Calculated properties

## Rh7La2 in R-3m
r2SCAN meta-GGA results
unscreened Drude ħω_p: 3.43 eV
minimum principal-axis bare plasma energy ħω_p,min: 2.43 eV
lowest plasmon frequency: 10.39 eV
negative of the ratio of the real to the imaginary part of the permittivity at 633 nm: 0.40
solar absorptivity of the opaque material: 33 %
luminous transmittance of a 10 nm thick film: 18 %

## In6Mg6Sr in Immm
r2SCAN meta-GGA results
unscreened Drude ħω_p: 4.79 eV
minimum principal-axis bare plasma energy ħω_p,min: 4.08 eV
lowest plasmon frequency: 11.18 eV
negative of the ratio of the real to the imaginary part of the permittivity at 633 nm: 0.71
solar absorptivity of the opaque material: 24 %
luminous transmittance of a 10 nm thick film: 14 %

## Al4Rh2Li3 in P-3m1
r2SCAN meta-GGA results
unscreened Drude ħω_p: 6.48 eV
minimum principal-axis bare plasma energy ħω_p,min: 5.64 eV
lowest plasmon frequency: 16.93 eV
negative of the ratio of the real to the imaginary part of the permittivity at 633 nm: 1.2
solar absorptivity of the opaque material: 29 %
luminous transmittance of a 10 nm thick film: 45 %

## LaCaC4 in C2/m
r2SCAN meta-GGA results
unscreened Drude ħω_p: 3.93 eV
minimum principal-axis bare plasma energy ħω_p,min: 3.06 eV
lowest plasmon frequency: 2.19 eV
optical transparency window width ΔE above the plasmon: 0.46 eV
negative of the ratio of the real to the imaginary part of the permittivity at 633 nm: 1.4
solar absorptivity of the opaque material: 47 %